PdRuF5 (space group P-1, no. 2); r²SCAN; Ru–F nearest-neighbor distance: 1.94 Å; Pd–F nearest-neighbor distance: 2.15 Å
Ni3Rh2 (space group I4/mmm, no. 139); r²SCAN; Ni–Ni nearest-neighbor distance: 2.49 Å; Ni–Rh nearest-neighbor distance: 2.57 Å